Computed values

Crystal; Symmetry; Case; Theory; Remark; Result
triclinic Ag-Al compound Ag₄Al₅; P1̄; (001)-oriented surface, slab thickness = 13.5 Å; r2SCAN; -; work function 4.4 eV
rhombohedral Y-Zn-Sn compound Y₄Zn₃Sn; R3̄m; -; PBEsol; -; density of states within about 0.4 eV of the Fermi level 0.699 states/eV per atom
monoclinic ordered BaTe₀.₅Se₀.₅S; Pm; -; r2SCAN+D3(BJ); -; volume 32 Å³ per atom
double perovskite Ba₂YOsO₆; -; -; revPBE0; not the ground state; "theoretical widest gap near the Fermi level 2.657 eV; theoretical gap between filled and empty levels 2.657 eV"